Simulation summary

| Crystal | Symmetry | Functional | Result |
|---|---|---|---|
| HfFe4Sn | F-43m | DFT (r2SCAN) | mean atoms-in-molecules (AIM) charge on Hf 1.42 e; mean atoms-in-molecules (AIM) charge on Fe -0.29 e; mean atoms-in-molecules (AIM) charge on Sn -0.26 e |
| Ti<sub>2</sub>FeIn | P4/mmm | DFT (r2SCAN) | mean atoms-in-molecules (AIM) charge on Ti 1.07 e; mean atoms-in-molecules (AIM) charge on Fe -1.23 e; mean atoms-in-molecules (AIM) charge on In -0.91 e |
| CrUS<sub>3</sub> | Pnma | DFT (r2SCAN) | mean atoms-in-molecules (AIM) charge on Cr 1.29 e; mean atoms-in-molecules (AIM) charge on U 2.08 e; mean atoms-in-molecules (AIM) charge on S -1.12 e |
| Ce(CN<sub>2</sub>)F | Cmcm | DFT (r2SCAN) | mean atoms-in-molecules (AIM) charge on Ce 2.22 e; mean atoms-in-molecules (AIM) charge on C 1.78 e; mean atoms-in-molecules (AIM) charge on N -1.59 e; mean atoms-in-molecules (AIM) charge on F -0.81 e |
| CaHAsO4 | P2/c | DFT (r2SCAN) | mean atoms-in-molecules (AIM) charge on Ca 1.67 e; mean atoms-in-molecules (AIM) charge on H 0.64 e; mean atoms-in-molecules (AIM) charge on As 2.83 e; mean atoms-in-molecules (AIM) charge on O -1.29 e |
| NH<sub>4</sub>(HF)<sub>3</sub>F | R3c | r2SCAN+rVV10 | mean atoms-in-molecules (AIM) charge on N -1.16 e; mean atoms-in-molecules (AIM) charge on H 0.61 e; mean atoms-in-molecules (AIM) charge on F -0.78 e |
| Cs<sub>2</sub>NaCmAt<sub>6</sub> | Fm-3m | r2SCAN+rVV10 | mean atoms-in-molecules (AIM) charge on Cs 0.86 e; mean atoms-in-molecules (AIM) charge on Na 0.85 e; Bader partial charge averaged over Cm sites 1.69 e; mean atoms-in-molecules (AIM) charge on At -0.71 e |
| LiMn<sub>2</sub>(P<sub>2</sub>O<sub>7</sub>)<sub>2</sub> | P1 | r2SCAN+U | mean atoms-in-molecules (AIM) charge on Li 0.92 e; mean atoms-in-molecules (AIM) charge on Mn 2.06 e; mean atoms-in-molecules (AIM) charge on P 3.88 e; mean atoms-in-molecules (AIM) charge on O -1.47 e |
| MnTaWO<sub>6</sub> | P4<sub>2</sub>nm | r2SCAN+U | mean atoms-in-molecules (AIM) charge on Mn 1.61 e; mean atoms-in-molecules (AIM) charge on Ta 3.04 e; mean atoms-in-molecules (AIM) charge on W 2.90 e; mean atoms-in-molecules (AIM) charge on O -1.26 e |
| SrInBr2Cl | P21/m | r2SCAN+rVV10 | mean atoms-in-molecules (AIM) charge on Sr 1.61 e; mean atoms-in-molecules (AIM) charge on In 0.74 e; mean atoms-in-molecules (AIM) charge on Br -0.76 e; mean atoms-in-molecules (AIM) charge on Cl -0.82 e |
| Sr<sub>6</sub>I<sub>7</sub>Br<sub>5</sub> | Amm2 | r2SCAN+rVV10 | mean atoms-in-molecules (AIM) charge on Sr 1.58 e; mean atoms-in-molecules (AIM) charge on I -0.77 e; mean atoms-in-molecules (AIM) charge on Br -0.81 e |
| CsKPo | Pnma | r2SCAN+rVV10 | mean atoms-in-molecules (AIM) charge on Cs 0.72 e; mean atoms-in-molecules (AIM) charge on K 0.75 e; mean atoms-in-molecules (AIM) charge on Po -1.47 e |
| Ba<sub>2</sub>BiTe<sub>4</sub> | C2/m | r2SCAN+rVV10 | mean atoms-in-molecules (AIM) charge on Ba 1.39 e; mean atoms-in-molecules (AIM) charge on Bi 0.67 e; mean atoms-in-molecules (AIM) charge on Te -0.86 e |
| RbCr2HfO8 | C2/m | r2SCAN+U | mean atoms-in-molecules (AIM) charge on Rb 0.91 e; mean atoms-in-molecules (AIM) charge on Cr 2.18 e; mean atoms-in-molecules (AIM) charge on Hf 2.76 e; mean atoms-in-molecules (AIM) charge on O -1.00 e |
| HfCrIn5 | P4/mmm | DFT (r2SCAN) | mean atoms-in-molecules (AIM) charge on Hf 1.17 e; mean atoms-in-molecules (AIM) charge on Cr 0.43 e; mean atoms-in-molecules (AIM) charge on In -0.32 e |
| CaScHf2N4 | Imma | DFT (r2SCAN) | mean atoms-in-molecules (AIM) charge on Ca 1.38 e; mean atoms-in-molecules (AIM) charge on Sc 1.80 e; mean atoms-in-molecules (AIM) charge on Hf 2.26 e; mean atoms-in-molecules (AIM) charge on N -1.93 e |
| Mg6Pd5In | Immm | DFT (r2SCAN) | mean atoms-in-molecules (AIM) charge on Mg 1.58 e; mean atoms-in-molecules (AIM) charge on Pd -1.73 e; mean atoms-in-molecules (AIM) charge on In -0.83 e |
| La<sub>2</sub>Pd<sub>4</sub>Ga<sub>3</sub>Al | P-4m2 | DFT (r2SCAN) | mean atoms-in-molecules (AIM) charge on La 1.59 e; mean atoms-in-molecules (AIM) charge on Pd -1.23 e; mean atoms-in-molecules (AIM) charge on Ga 0.13 e; mean atoms-in-molecules (AIM) charge on Al 1.33 e |
| BaHf<sub>2</sub>CuP<sub>4</sub> | Cmcm | DFT (r2SCAN) | mean atoms-in-molecules (AIM) charge on Ba 1.34 e; mean atoms-in-molecules (AIM) charge on Hf 1.94 e; mean atoms-in-molecules (AIM) charge on Cu 0.22 e; mean atoms-in-molecules (AIM) charge on P -1.36 e |
| NaSc3(H2PO3)6(HPO3)2 | No. 2 | DFT (r2SCAN) | mean atoms-in-molecules (AIM) charge on Na 0.91 e; mean atoms-in-molecules (AIM) charge on Sc 2.24 e; mean atoms-in-molecules (AIM) charge on H -0.05 e; mean atoms-in-molecules (AIM) charge on P 3.68 e; mean atoms-in-molecules (AIM) charge on O -1.52 e |
| Mn<sub>2</sub>Ru(CN)<sub>6</sub> | P-31m | DFT (r2SCAN) | mean atoms-in-molecules (AIM) charge on Mn 1.58 e; mean atoms-in-molecules (AIM) charge on Ru 1.11 e; mean atoms-in-molecules (AIM) charge on C 0.88 e; mean atoms-in-molecules (AIM) charge on N -1.59 e |
| Li<sub>4</sub>CrPaO<sub>6</sub> | C2 | r2SCAN+U | mean atoms-in-molecules (AIM) charge on Li 0.90 e; mean atoms-in-molecules (AIM) charge on Cr 1.81 e; mean atoms-in-molecules (AIM) charge on Pa 2.85 e; mean atoms-in-molecules (AIM) charge on O -1.38 e |
| Ca<sub>2</sub>ZrPt<sub>7</sub>P<sub>3</sub> | I-4m2 | DFT (r2SCAN) | mean atoms-in-molecules (AIM) charge on Ca 1.45 e; mean atoms-in-molecules (AIM) charge on Zr 1.98 e; mean atoms-in-molecules (AIM) charge on Pt -0.62 e; mean atoms-in-molecules (AIM) charge on P -0.17 e |
| La<sub>2</sub>ZrN<sub>2</sub>S<sub>2</sub> | I4/mmm | DFT (r2SCAN) | mean atoms-in-molecules (AIM) charge on La 1.94 e; mean atoms-in-molecules (AIM) charge on Zr 2.30 e; mean atoms-in-molecules (AIM) charge on N -1.77 e; mean atoms-in-molecules (AIM) charge on S -1.32 e |
| C<sub>6</sub>H<sub>15</sub>ClN<sub>2</sub>O | P2<sub>1</sub> | r2SCAN+rVV10 | mean atoms-in-molecules (AIM) charge on C 0.32 e; mean atoms-in-molecules (AIM) charge on H 0.17 e; mean atoms-in-molecules (AIM) charge on O -1.26 e; mean atoms-in-molecules (AIM) charge on N -1.24 e; mean atoms-in-molecules (AIM) charge on Cl -0.77 e |
| W<sub>6</sub>Mo<sub>3</sub>Cr | P2<sub>1</sub>/m | DFT (r2SCAN) | mean atoms-in-molecules (AIM) charge on W -0.09 e; mean atoms-in-molecules (AIM) charge on Mo 0.07 e; mean atoms-in-molecules (AIM) charge on Cr 0.33 e |
| antiperovskite La<sub>3</sub>InN | Pm-3m | r2SCAN+rVV10 | mean atoms-in-molecules (AIM) charge on La 1.26 e; mean atoms-in-molecules (AIM) charge on In -1.93 e; mean atoms-in-molecules (AIM) charge on N -1.86 e |
| BaTeO3 | P21/m | DFT (r2SCAN) | mean atoms-in-molecules (AIM) charge on Ba 1.66 e; mean atoms-in-molecules (AIM) charge on Te 2.21 e; mean atoms-in-molecules (AIM) charge on O -1.29 e |
| C10H9ClN2O6 | P-1 | r2SCAN+rVV10 | mean atoms-in-molecules (AIM) charge on C 0.29 e; mean atoms-in-molecules (AIM) charge on H 0.07 e; mean atoms-in-molecules (AIM) charge on O -0.70 e; mean atoms-in-molecules (AIM) charge on N 0.41 e; mean atoms-in-molecules (AIM) charge on Cl -0.12 e |
| Ba<sub>3</sub>HfNb<sub>4</sub>O<sub>15</sub> | P4bm | DFT (r2SCAN) | mean atoms-in-molecules (AIM) charge on Ba 1.64 e; mean atoms-in-molecules (AIM) charge on Hf 2.73 e; mean atoms-in-molecules (AIM) charge on Nb 2.87 e; mean atoms-in-molecules (AIM) charge on O -1.27 e |
| CrRuIr<sub>6</sub> | P4/mmm | DFT (r2SCAN) | mean atoms-in-molecules (AIM) charge on Cr 1.14 e; mean atoms-in-molecules (AIM) charge on Ru 0.40 e; mean atoms-in-molecules (AIM) charge on Ir -0.26 e |
| TaV<sub>4</sub>Fe<sub>5</sub> | P4/mmm | DFT (r2SCAN) | mean atoms-in-molecules (AIM) charge on Ta 0.69 e; mean atoms-in-molecules (AIM) charge on V 0.81 e; mean atoms-in-molecules (AIM) charge on Fe -0.79 e |